Zr3Ti4N7 (space group C2/m) | DFT-PBEsol | mean atomic volume 10 Å3/atom
CdTi2Si (space group #139) | PET-OMAD-S (machine-learned potential) | GH 51.75 GPa | Young's modulus (Voigt–Reuss–Hill average) 135.8 GPa | maximum phonon frequency at Γ (simulation cell) 311.1 1/cm | total energy with respect to the Pmmm-ordered phase 4.708 meV per atom
Te2MoO9 (space group P4/mmm) | DFT-r2SCAN | DOS near EF (about ±0.4 eV) 0.137 states/eV per atom
4H-Ge (space group P63/mmc), +1.12% shear strain between [1-100] and [0001] | mBJ | calculated smallest valence-to-conduction band gap at the same k-point 0.543 eV